First-principles data

We ran PBEsol+D3(BJ) on a freestanding sheet of InGaSSe (+2.4% uniaxial strain in its plane, at right angles to a shortest lattice vector) (remark: doubtful) and found that its electron affinity is 4.78 eV.
We ran MACE-MPA-0 (machine-learned potential) on Sc₂GaAl₃N₆ (space group Cm) (remark: without LO-TO splitting) and found that its highest zone-center phonon frequency is 722 cm-1.
When TaNbN₂ (space group P3m1) (at 10 GPa) is calculated with revTPSS, the density of states within about 0.4 eV of the Fermi level is 0.287 states/eV per atom.
When TiSiO₄ (space group P-3m1) is calculated with MACE-MPA-0 (machine-learned potential), the lowest optical phonon at the zone centre (negative if imaginary) is -189.1 cm⁻¹.